| formula | space group | case | theory | result |
|---|---|---|---|---|
| Na3Yb2(BO3)3 | Amm2 | - | r²SCAN | E(VB) − E(VB−1) in the spin channel of the valence-band maximum 0.09 eV |
| BaMg6Sn6 | Immm | 119Sn Mössbauer spectrum | r²SCAN | ⟨δ⟩ relative to CaSnO3 or SnO2 2.32 mm/s |
| La5Pb3P (lanthanum lead phosphide) | #193 | - | HSE06 | calculated electronic band gap 0.00 eV |
| Ba2Ta2TeO10 | #61 | - | r²SCAN | E_hull 0.0 meV/atom; cohesive energy of the solid 6.15 eV atom⁻¹; density 6.78 g/cm³; DFT+SOC formation energy -2.764 eV atom⁻¹ |
| Ba10Al3Ge7 | P63/mcm | - | r²SCAN | germanium 4p occupation number per atom 3.9; DOS-weighted average of E − E_F over occupied Ge 4p states -1.36 eV |
| Th7Ru3 intermetallic | #186 | - | r²SCAN | unscreened plasma energy of the conduction electrons 2.04 eV; lowest principal unscreened plasma frequency 1.80 eV; lowest plasmon energy 12.94 eV; −ε_1/ε_2 at 633 nm 0.42; percentage of solar radiation absorbed by an opaque slab 31 %; visible transmittance T_vis at a film thickness of 10 nm 17 % |
| C12H20CuN12Na2O18 | #2 | - | HSE06 | calculated electronic band gap 4.53 eV |
| Ag4Zn3Al intermetallic | #139 | - | r²SCAN | silver 4d occupation number per atom 9.8; DOS-weighted average of E − E_F over occupied Ag 4d states -5.63 eV; zinc 3d occupation number per atom 10; DOS-weighted average of E − E_F over occupied Zn 3d states -7.94 eV; aluminum 3p occupation number per atom 3.0; DOS-weighted average of E − E_F over occupied Al 3p states -3.70 eV |
| Bi2CoSnO6 | P21/c | - | r2SCAN+U | mean local plus induced spin moment per Co atom 3 μB |
| Ta3Mo | Immm | - | r²SCAN | compression modulus 218 GPa |
| In3AsSe2S | #31 | - | r2SCAN+rVV10 | shear modulus G 14.7 GPa; Young's modulus of elasticity 38.1 GPa; negative ratio of transverse to axial strain 0.29; density 5.09 g/cm³; K 30.4 GPa; universal anisotropy 2.4 |
| KYI4 (potassium yttrium iodide) | #12 | - | HSE06 | calculated minimum direct band gap 3.22 eV; calculated band gap in the presence of spin-orbit coupling 2.83 eV; calculated direct gap E_g,dir with spin-orbit coupling included 3.02 eV |
| CoP4O11 | P21/c | - | r2SCAN+U | E_hull 0.0 meV/atom; density 2.82 g/cm³ |
| BaCa2MnSe4 (barium calcium manganese selenide) | #63 | - | r2SCAN+rVV10 shifted to the HSE06 gap | refractive index along the a axis at 589 nm 2.44; refractive index n_b at 589 nm 2.42; refractive index for 589 nm light polarised parallel to the c-axis 2.41 |
| Y3AgSiS7 | #173 | - | r²SCAN | ab-plane effective electron mass 1.4 m_e; m_e* along c 0.70 m_e |
| TiNi2Cu intermetallic | #139 | - | r²SCAN | formation energy per atom -0.34 eV atom⁻¹ |
| C12H8MnN2O4 | #15 | - | r2SCAN+rVV10 shifted to the HSE06 gap | refractive index in the long-wavelength limit 1.78; high-frequency dielectric constant 3.16; refractive index at a wavelength of 589 nm 1.82; Δn(λ → ∞) 0.285; birefringence at 589 nm 0.314; ν_d 26 |
| C6H8FeN10O2S2 | #15 | - | r2SCAN+rVV10 | principal EFG component V_zz at the S site 19.7 ×10²¹ V/m²; asymmetry parameter η of the S EFG tensor 0.05; size of the S NMR quadrupolar coupling C_Q 33.1 MHz; max. NQR freq. (S) 16.6 MHz |
| UNpO5 (uranium neptunium oxide) | #15 | - | r2SCAN+U | mean atomic volume 16.1 Å3/atom |
| Hf2Nb3Ga4 intermetallic | #14 | - | r²SCAN | electronic DOS at the Fermi energy 0.54 per eV per atom |
| SrIrGaSn | R3m | - | r²SCAN | free-carrier plasma frequency 4.59 eV; Fermi velocity v_F (rms) 5.61 ×10⁵ m/s; resistivity–mean free path product (ρλ) 14.0 ×10⁻¹⁶ Ω m²; lowest free-carrier plasma energy 3.53 eV; ω_p,max 5.04 eV; resistivity–mean free path product along the best axis 12.3 ×10⁻¹⁶ Ω m² |
| YScCr2B8 (yttrium scandium chromium boride) | #10 | - | r²SCAN | mean atomic volume 9.4 Å3/atom |
| Ni7Ge (nickel germanide) | #225 | - | r²SCAN | imaginary part of the dielectric constant due to interband transitions at 0.5 eV 143; imaginary part of the dielectric constant due to interband transitions at 0.75 eV 81; imaginary part of the dielectric constant due to interband transitions at 1 eV 55; imaginary part of the dielectric constant due to interband transitions at 1.25 eV 40; imaginary part of the dielectric constant due to interband transitions at 1.5 eV 34; imaginary part of the dielectric constant due to interband transitions at 2 eV 19 |
| SrMg4Cu2 intermetallic | #136 | - | r²SCAN | unscreened plasma energy of the conduction electrons 5.00 eV; lowest principal unscreened plasma frequency 4.62 eV; lowest plasmon energy 10.25 eV; −ε_1/ε_2 at 633 nm 1.2; percentage of solar radiation absorbed by an opaque slab 22 %; visible transmittance T_vis at a film thickness of 10 nm 29 % |